## SiH<sub>3</sub>Cl* decomposition to SiH<sub>2</sub>Cl* + H* over Co/Si-terminated CoSi(100) with 13.7 atoms/nm² of predeposited silicon, supercell area of 1.17 nm²
rev-vdW-DF2 results
transition-state Si–H bond length for the bond being broken: 1.77 Å
imaginary frequency of the transition state (magnitude, rigid slab): 90 cm^-1
q<sub>ads</sub>(TS), net Bader charge: -0.36 e
zero-point vibrational energy correction to the forward reaction barrier: -0.08 eV

## dissociation of SiH<sub>2</sub>Br* into SiHBr* and H* on the Si-terminated HfSi(210) surface (lattice parameters b < c < a)
rev-vdW-DF2 results
transition-state Si–H bond length for the bond being broken: 2.01 Å
imaginary frequency of the transition state (magnitude, rigid slab): 765 cm^-1
q<sub>ads</sub>(TS), net Bader charge: -0.71 e
zero-point vibrational energy correction to the forward reaction barrier: -0.07 eV

## the reaction SiH4* → SiH3* + H* on Si-terminated PtSi(011) (axes b < a < c) precovered with 10.1 F per nm², 1.58 nm² cell
rev-vdW-DF2 results
remark: the layer has a lower arrangement that the search missed; the surface itself rearranges; counts from the reactant's rearranged layer; the top may be too high, as its layer is in a higher form than the reactant's; may include a further rebuilding of the surface; the barrier may be too low, as DFT didn't follow the whole path
transition-state Si–H bond length for the bond being broken: 2.03 Å
imaginary frequency of the transition state (magnitude, rigid slab): 395 cm^-1
q<sub>ads</sub>(TS), net Bader charge: 0.39 e
zero-point vibrational energy correction to the forward reaction barrier: 0.00 eV

## reaction Si3H8* + Cl* → SiH3SiH2SiH2* + HCl* on Si-terminated IrSi(011) (axes b < a < c) precovered with 7.6 Cl per nm², supercell area of 1.57 nm²
rev-vdW-DF2 results
remark: the layer rearranges into a higher form than its reference, and a lower one may exist
transition-state Si–H bond length for the bond being broken: 1.76 Å
H···Cl distance in the TS geometry (bond making): 1.66 Å
imaginary frequency of the transition state (magnitude, rigid slab): 715 cm^-1
q<sub>ads</sub>(TS), net Bader charge: -0.09 e
zero-point vibrational energy correction to the forward reaction barrier: -0.07 eV

## the reaction Si2H6* → SiH3SiH2* + H* on Si-terminated tetragonal MoSi2(112) precovered with 1.8 C6H6 per nm², 1.65 nm² cell
rev-vdW-DF2 results
remark: DFT didn't follow the whole path
transition-state Si–H bond length for the bond being broken: 1.59 Å
imaginary frequency of the transition state (magnitude, rigid slab): 185 cm^-1
q<sub>ads</sub>(TS), net Bader charge: -0.23 e
zero-point vibrational energy correction to the forward reaction barrier: -0.08 eV